DFT results

DFT (r2SCAN) gives ZrInFeS₃ in Cmcm, orthorhombic a mean atomic volume of 21.4 Å³/atom.
DFT (r2SCAN) gives W₇Ta in P4/mmm, tetragonal a mean atomic volume of 16.1 Å³/atom.
DFT (r2SCAN) predicts that Os₃CeTl₂O₁₂ in R3̄m, rhombohedral has a mean atomic volume of 15.6 Å³/atom.
DFT (r2SCAN) predicts that Nb3C2 in R-3c has a mean atomic volume of 13.0 Å³/atom.